Calculated properties

trigonal Ru5NiCu4 [P3m1, #156]; r²SCAN (remark: doubtful); largest spin moment on one atom 1.003 μB